Simulation summary

Within anisotropic Eliashberg theory in r²SCAN, CuZnSb [F-43m] is found to have a r2SCAN superconducting critical temperature from the anisotropic Eliashberg equations of 0.3 K.
famatinite (Cu3SbS4) was studied in HSE06, where its calculated E_g equals 0.83 eV. Measurements on Cu3SbS4 (I-42m) find a band gap of 0.74 eV (famatinite, 298 K).